DFT results

TiFe2Sb (No. 225) was studied in PBE, where its site magnetic moment (max.) equals 1.10 μ_B, its saturation magnetization equals 0.00 T, its magnitude of the spin polarization at the Fermi level equals 0.0 % and its magnetic energy difference ΔE = E_other − E_FM (lowest-energy other order) equals -35 meV per magnetic atom.